First-principles data

Task: estimate the WC result for the (100) surface of Zr2WGe2 in P4/mbm (6.8 Å film).
Answer: density of states N(E) averaged over approximately EF ± 0.2 eV 0.935 states/eV per atom

Task: estimate the HSE06 result for the neutral point defect V_{In} (site 1 of 2) in AlIn₅As₆ in P31m (supercell of 36 atoms) (remark: doubtful: the run may have ended in a false, metastable or unconverged electronic or spin state).
Answer: calculated maximum gap around the Fermi energy 0.411 eV, total magnetization of the cell 1 μ_B and largest atomic spin magnetic moment 0.239 μ_B

Task: estimate the HSE06 result for Al₂AgPtTi₂ in P-6m2 (remark: doubtful: it includes the strain energy of another functional's geometry).
Answer: ΔEf -0.58 eV atom⁻¹

Q: What does PET-MAD-S 1.6 (machine-learned potential) give for AlIr₂Mg₂ in Immm?
A: The min. optical phonon freq. at Γ (imag. as negative) is 77.99 cm-1.